When Cu1 Hf1 Pt1 Ru1 (Pmmm) is calculated with DFT (r2SCAN), the stiffness matrix element C<sub>44</sub> is 125 GPa, the stiffness matrix element C<sub>55</sub> is 126 GPa and the stiffness matrix element C<sub>66</sub> is 120 GPa.

We ran r²SCAN+U on Ba2TaWO6 (Fm-3m) and found that its stiffness matrix element C<sub>11</sub> is 348 GPa, its stiffness matrix element C<sub>12</sub> is 85.4 GPa and its stiffness matrix element C<sub>44</sub> is 77.7 GPa.

We ran r²SCAN shifted to the HSE06 gap on BaSnF6 (R-3) and found that its lowest photon energy with direct absorption coefficient α<sub>dir</sub> ≥ 1 μm⁻¹ is 7.97 eV, its theoretical offset of the absorption onset above the band gap is 0.12 eV, its lowest photon energy with direct absorption coefficient α<sub>dir</sub> ≥ 10 μm⁻¹ is 8.50 eV, its direct-transition absorption coefficient α(589 nm) is 0.00 per μm and its η<sub>max</sub> of an ideal 0.5 μm thick solar cell (direct transitions only) is 0.0 %.

When Ca1 Se8 Zr4 (R-3m) is calculated with r²SCAN+rVV10, the nearest-neighbour Zr–Se distance is 2.68 angstrom and the nearest-neighbour Ca–Se distance is 2.85 angstrom.

We ran DFT (r2SCAN) on Fe1 Mn1 Zr1 (Amm2) and found that its μ_0M_s is 0.72 T and its spin polarisation at the Fermi level is 10 %.

We ran DFT (r2SCAN) on europium-151 Mössbauer spectra of Eu(OH)<sub>2</sub>·H<sub>2</sub>O (P2<sub>1</sub>/m) and found that its isomer shift at Eu nuclei (EuF<sub>3</sub> standard) is -13.7 mm/s, its Eu Mössbauer quadrupole coupling constant e²qQ is 2.86 mm/s, its main component V<sub>zz</sub> of the EFG tensor at Eu is 2.28 ×10²¹ V/m² and its Eu-site field-gradient asymmetry parameter is 0.48.

When Cl6 Cu2 Na1 Sb1 (R-3) is calculated with r²SCAN+rVV10, the normalized first moment of the occupied Cl 3p projected density of states about the VBM is -3.93 eV.

We ran DFT (r2SCAN) on SrZnIn2 (Cmcm) and found that its volume-specific absorption cross-section σ<sub>abs</sub>/V of a small sphere in H₂O (400–700 nm) is 11 μm²/μm³ and its volume-specific absorption cross-section σ<sub>abs</sub>/V of a small sphere in H₂O (700–1350 nm) is 4.9 μm²/μm³.